First-principles data

HfSSe over SnS₂ (S, Hf and Se planes from the bottom up) at the AbC AcB/AbC BaC midpoint stacking, sites lettered from the bottom, anions in capitals, strained to a common lattice by HSE06-D3(BJ) on r2SCAN+rVV10 geometries (remark: not checked against measurements; sensitive to the layer spacing, which this method didn't relax) → relative stacking energy (AbC AcB set to zero) 13.84 meV per unit cell
ZrS₂-supported PtSSe layer (Se-Pt-S upward) in AbC BaC registry, sites lettered from the bottom, anions in capitals, strained to a common lattice by DFT-LDA (remark: not checked against measurements) → relative stacking energy (AbC AcB set to zero) 26.97 meV per unit cell, d_int (distance between the layers' facing atomic planes) 2.925 Å, potential step ΔV (upper minus lower vacuum) -765.2 mV, interlayer shear frequency ω_S in the rigid-layer model 11.9 1/cm, interlayer breathing mode of rigid layers 32.3 1/cm